Compound, Case, Functional, Remark, Electron injection barrier at the electrode from which the polarization points away [eV], n-type SBH (polarization into the interface) [eV], Hole Schottky barrier height with polarization pointing away from the interface [eV], p-type Schottky barrier with polarisation pointing towards the interface [eV]
a shorted capacitor of wurtzite AlN (0001) between Ti-ended TiN(111) electrodes, "8 cation planes thick, rock-salt TiN strained to fit the film, abrupt single-domain model, with 1/3 N removed for each outermost cation at its top interface, polarized away from the top interface", RPBE on r2SCAN+rVV10 geometries, the same calculation in HSE06 missed its lab check, 0.95, 2.16, 3.42, 2.21